DFT results

When monoclinic P21/c HfO<sub>2</sub> co-doped with In (3.12%) and Nb (3.12%) on the cation sublattice (fully relaxed, single Hf<sub>30</sub>InNbO<sub>64</sub> SQS) is calculated with r2SCAN+rVV10 (remark: not checked against measurements), the energy relative to the polar Pca21 phase is -41.2 meV per formula unit.